Computed values

formula; space group; case; method; shortest S-Cu interatomic distance [Å]; offset Δr(S) from the lattice site [Å]
copper; Fm3̄m; Ti_Cu–S_Cu defect pair, 108-site supercell, pair separation 4.54 Å, lattice-site separation 4.37 Å, 2 common host neighbors; DFT-r2SCAN; 2.46; 0.14